Simulation summary

HSEsol predicts that the (001) Zr8Au surface (I4/mmm) (thickness t = 8.4 Å) has a vacuum work function of 3.60 eV.
r²SCAN+SOC predicts that the (110) ordered HgS0.5Te0.5 surface (I-42d) (thickness t = 8.8 Å) has a conduction band minimum below the vacuum level of 4.39 eV.
DFT-PBEsol gives the (10-10) La3Rh2PtSn3 surface (P-62m) (thickness t = 12.9 Å) a surface energy per unit area of 1.19 J/m^2.
MACE-MPA-0 (machine-learned potential) predicts that O substituting for S in Cs3RbS2 (P-4m2) (1 in 16) has a ΔE_sub of 0.46 eV.
HSEsol gives the (101) SrRuGa surface (P4/nmm) (thickness t = 7.5 Å) (remark: doubtful: it includes the strain energy of another functional's geometry) a surface energy per unit area of 1.17 J/m^2.
DFT-HSE06 predicts that the (100) CaFeNiSi2 surface (I-4m2) (thickness t = 7.7 Å) has a net magnetization of 0.49 μB per atom.
DFT-PBEsol gives the (001) K2PuCl6 surface (C2/m) (thickness t = 12.0 Å) a maximum site-projected spin moment of 3.935 Bohr magnetons.
HISS predicts that Pd2P2O7 (C2/c) has a computed largest Eg near the Fermi energy of 4.175 eV and a computed occupied-unoccupied gap of 4.175 eV.
WC gives the (010) Sc2InN3 surface (Pmmn) (thickness t = 4.5 Å) an E_vac − E_VBM of 3.74 eV.
DFT-PBEsol predicts that the Al_Nb defect in Nb3S4 (P6_3/m) (on 1 of 12 sublattice sites) has a ΔE_sub of 1.41 eV.
DFT (LDA) predicts that a neutral S vacancy (site 4 of 7) in Nb3MoS7Se (R3m) (36-atom cell) has a near-Fermi-level density of states (DOS, window half-width ≈ 0.4 eV) of 0.522 states/eV per atom.
DFT-HSE06 predicts that the (110) surface of Ca2ZnGa6 (C2/m) (20.1 Å film) has a near-Fermi-level density of states (DOS, window half-width ≈ 0.2 eV) of 0.284 states/eV per atom.